aluminium trifluoride, PKA on the Al sublattice, α-AlF₃ structure, bonded to 6 F, 176-atom supercell at 0 K, recoil about 3° from [0001] and 52° from the nearest bond direction, passing 1.4 Å from the F atom 1.1 Å ahead, single trajectory at a 9.09 eV recoil
functional: r2SCAN molecular dynamics
final N_vac(Al): 1
final N_vac(F): 0.00
residual misplaced atom count (interstitial, shifted or anti-site): 1
number of replacement atoms (excluding antisites): 0.00
final PKA distance d_final from its starting site: 1.9 Å